DFT results

## Y₃Co₇Pd₂ (R3̄m)
HSE06 results
remark: doubtful
formation energy: -0.35 eV per atom

## WIrCo₂ (Cmcm)
PBEsol results
mean density of states in a window of roughly ±0.2 eV centred on EF: 0.792 states/eV per atom
spin polarization ratio near the Fermi energy: 0.97 %
maximum spin magnetic moment on a single atom: 0.284 μ_B

## ordered ZnGa₀.₅Al₀.₅ (C2/m), +2.4% (001) biaxial strain, out-of-plane dimension fixed
PBEsol results
remark: doubtful
strain energy per atom: 10.03 meV per atom

## OsIn₂ (Fddd)
AM05 results
remark: doubtful: it includes the strain energy of another functional's geometry
formation energy: 0.38 eV per atom

## NaBaHgBi (F4̄3m)
PBEsol results
volume per atom: 32.4 Å3/atom

## WGeO₄ (Pnna), biaxially strained by +1% in the (001) plane
r2SCAN results
remark: doubtful: the result may have an error that comes from the set-up or the analysis
me*: 2.36 m0

## Y₄Hf₃ (I4/mmm)
PET-OMat-S (machine-learned potential) results
softest optical mode frequency at q = 0 (negative if unstable): 30.02 cm-1

## SbInSeTe₂ (R3m)
r²SCAN+D3(BJ) results
orientationally averaged effective hole mass (harmonic average): 0.358 m0

## HgAl₂Po₄ (I4̄), biaxially strained by +1% in the (001) plane
HSE12s results
calculated bandgap energy: 0.87 eV

## Ca₂Rh₃Zn (R3̄m)
PET-MAD-S 1.6 (machine-learned potential) results
softest optical mode frequency at q = 0 (negative if unstable): 110.4 cm-1

## GeTiSe3 (R-3), at 4.5 GPa
rev-vdW-DF2 results
magnetic moment: 0.00 μB/atom

## PbS₂ (Fm3̄m)
RPA@r²SCAN results
formation energy: 0.18 eV per atom

## In₃Ga₃P₂As₄ (P3m1), biaxially strained by +1.6% in the (112̄0) plane
r2SCAN results
strain energy per atom: 5.206 meV per atom
mean biaxial stress (tension positive): 2.177 GPa

## C₁₄H₈Se₂ (P2₁/c), biaxially strained by -1% in the (100) plane
r²SCAN+rVV10 results
me*: 2.13 m0

## Pt₂Sn (P6₃/mmc)
HSE06 results
formation energy: -0.49 eV per atom

## Ti₃SiB (Cmcm)
optB88-vdW results
mean density of states in a window of roughly ±0.2 eV centred on EF: 0.752 states/eV per atom

## BaTi2GaO6 (Cm)
MS-PBEl results
remark: doubtful: it includes the strain energy of another functional's geometry
formation energy: -2.51 eV per atom

## Cu₃AgCd₂Si₂Se₄Te₄ (C2)
MACE-MPA-0 (machine-learned potential) results
bulk modulus B: 46 GPa

## ZrTiPd2Si2 (R3m), +2.4% biaxial strain in the (11-20) plane
PBEsol results
remark: doubtful
me*: 0.85 m0

## cubic antiperovskite Ca₃GeO (Pm3̄m)
LDA results
R at 589 nm: 38.47 %
refractive index n (λ = 589 nm): 3.295
k (589 nm): 1.725
refractive index n (λ = 193 nm): 0.948
k (193 nm): 1.662

## K2Se5 (C2/m)
HSE06 results
formation energy: -0.62 eV per atom

## Nb₂Mo₃Se₁₀ (Cm), 3 GPa
r²SCAN+D3(BJ) results
lattice constant a: 12.48 Å
lattice constant b: 3.334 Å
unit-cell parameter c: 14.82 Å
density ρ: 7.064 g/cm3
avg. NN distance rNN: 2.529 Å
shortest center-to-vertex distance in the Mo coordination polyhedron: 2.505 Å

## Ge₃C₂ (I4̄m2), lattice fixed to that of Si₃C₂
r2SCAN results
remark: doubtful
mean density of states in a window of roughly ±0.2 eV centred on EF: 0.403 states/eV per atom

## Pd₄Ag₅ (Immm)
MACE-MPA-0 (machine-learned potential) results
softest optical mode frequency at q = 0 (negative if unstable): 62.83 cm-1

## C18H14N2O2Te2 (P21/c)
DD-r²SCANH results
calculated direct band gap: 3.042 eV

## AlB₄As₃P₂ (Fmm2)
r²SCAN+rVV10 results
remark: doubtful: the gap is so narrow that the bands may be crossed or inverted
calculated direct band gap: 0.321 eV

## Fe₂Mn (C2/m), uniaxially strained by +1.5% along [010]
PBEsol results
first-shell Mn bond distance (max.): 2.474 Å
mean transverse strain ε_trans: -0.517 %

## Ni2CoAl3 (P3m1)
MACE-MPA-0 (machine-learned potential) results
softest optical mode frequency at q = 0 (negative if unstable): 66.00 cm-1

## Gd₃Ag₃Si₂Ge (P6̄2m)
HSE06 results
formation energy: -0.63 eV per atom

## CsHgScCl₆ (P312)
GW (G0W0 from HSE06) results
calculated direct band gap: 5.578 eV

## LiNbO2 (P63/mmc), -1.2% uniaxial strain along [11-20]
HSE06 results
mean transverse strain ε_trans: 0.241 %

## zincblende CdS, applied [110]–[001] shear of +2.25%
LDA results
calculated bandgap energy: 0.86 eV
lab value: unstrained CdS (cubic, F-43m): band gap 2.5 eV (direct)